Simulation summary

## Sc2PdCuIn4 (Amm2)
r2SCAN meta-GGA results
NN Cu–In separation: 2.65 Å
NN Pd–In separation: 2.70 Å
NN Sc–Pd separation: 2.88 Å
NN Sc–Cu separation: 2.90 Å

## C<sub>10</sub>H<sub>8</sub>Br<sub>2</sub>CdI<sub>2</sub>N<sub>2</sub> (P2<sub>1</sub>/c)
r²SCAN+rVV10 results
NN H–C separation: 1.08 Å
NN N–C separation: 1.34 Å
nearest-neighbour C–C distance: 1.39 Å
NN C–Br separation: 1.89 Å
NN N–Cd separation: 2.43 Å
NN H–I separation: 2.80 Å

## CeCuF<sub>5</sub> (C2/c)
r2SCAN meta-GGA results
NN Cu–F separation: 1.91 Å
NN Ce–F separation: 2.23 Å

## Ba<sub>6</sub>SrPt (C2/m)
r2SCAN meta-GGA results
NN Ba–Pt separation: 3.05 Å
NN Ba–Sr separation: 4.38 Å

## Ca2AtBr3 (R-3m)
r²SCAN+rVV10 results
NN Ca–Br separation: 2.89 Å
NN Ca–At separation: 3.19 Å

## Hf<sub>2</sub>TaNi (P4/mmm)
r2SCAN meta-GGA results
NN Hf–Ni separation: 2.74 Å
NN Hf–Ta separation: 3.03 Å

## KNa2PuCl6 (R3)
r²SCAN+rVV10 results
NN Na–Cl separation: 2.72 Å
NN Pu–Cl separation: 2.73 Å
NN K–Cl separation: 3.02 Å

## CaTi8Se16 (P-3m1)
r²SCAN+rVV10 results
NN Ti–Se separation: 2.53 Å
NN Ca–Se separation: 2.89 Å

## Sc<sub>2</sub>MgSiC (P4/mmm)
r2SCAN meta-GGA results
NN Mg–C separation: 2.11 Å
NN Sc–C separation: 2.23 Å
NN Sc–Si separation: 3.07 Å

## ZrRu<sub>6</sub>Ga<sub>5</sub> (Cmmm)
r2SCAN meta-GGA results
NN Ru–Ga separation: 2.56 Å
NN Zr–Ru separation: 2.70 Å

## Ra<sub>3</sub>PaO<sub>6</sub> (R-3)
r2SCAN meta-GGA results
NN Pa–O separation: 2.16 Å
NN Ra–O separation: 2.71 Å

## Y3AsS2 (P-3m1)
r2SCAN meta-GGA results
NN Y–S separation: 2.79 Å
NN Y–As separation: 2.84 Å

## Ca<sub>3</sub>NpN<sub>4</sub> (I4/mmm)
r2SCAN meta-GGA results
NN Np–N separation: 1.97 Å
NN Ca–N separation: 2.43 Å

## ScPd<sub>9</sub>Al<sub>2</sub> (P4/mmm)
r2SCAN meta-GGA results
NN Pd–Al separation: 2.72 Å
nearest-neighbour Pd–Pd distance: 2.72 Å
NN Sc–Pd separation: 2.77 Å

## Ba<sub>3</sub>Fe<sub>2</sub>Ga<sub>2</sub>Al<sub>2</sub>O<sub>12</sub> (P2<sub>1</sub>)
r²SCAN+U results
NN Al–O separation: 1.76 Å
NN Ga–O separation: 1.83 Å
NN Fe–O separation: 1.87 Å
NN Ba–O separation: 2.63 Å

## Rb<sub>3</sub>Ho<sub>2</sub>TmTe<sub>6</sub> (C2/m)
r²SCAN+rVV10 results
NN Tm–Te separation: 3.06 Å
NN Ho–Te separation: 3.08 Å
NN Rb–Te separation: 3.60 Å

## RbSr<sub>2</sub>NpO<sub>6</sub> (P2<sub>1</sub>/c)
r2SCAN meta-GGA results
NN Np–O separation: 1.98 Å
NN Sr–O separation: 2.48 Å
NN Rb–O separation: 2.62 Å

## CsHo3Te5 (Pnma)
r²SCAN+rVV10 results
NN Ho–Te separation: 2.99 Å
NN Cs–Te separation: 3.84 Å

## Ga<sub>3</sub>ZrI<sub>7</sub> (Cm)
r²SCAN+rVV10 results
NN Zr–I separation: 2.84 Å
NN Ga–I separation: 2.87 Å

## Cs3Ca2CdCl9 (P-3m1)
r²SCAN+rVV10 results
NN Cd–Cl separation: 2.61 Å
NN Ca–Cl separation: 2.68 Å
NN Cs–Cl separation: 3.74 Å

## PbNp<sub>2</sub>Br<sub>8</sub> (C2/m)
r²SCAN+rVV10 results
NN Np–Br separation: 2.91 Å
NN Pb–Br separation: 2.98 Å

## Y<sub>6</sub>SnSi<sub>2</sub>Te<sub>3</sub> (C2/m)
r²SCAN+rVV10 results
NN Y–Si separation: 2.88 Å
NN Y–Sn separation: 3.01 Å
NN Y–Te separation: 3.09 Å

## Mg<sub>2</sub>Pd<sub>2</sub>Pt<sub>4</sub>P (I4/mmm)
r2SCAN meta-GGA results
NN Pt–P separation: 2.21 Å
NN Pd–P separation: 2.22 Å
NN Mg–Pd separation: 2.94 Å

## In<sub>2</sub>SnMoO<sub>8</sub> (Cmmm)
r2SCAN meta-GGA results
NN Mo–O separation: 1.91 Å
NN Sn–O separation: 1.97 Å
NN In–O separation: 2.11 Å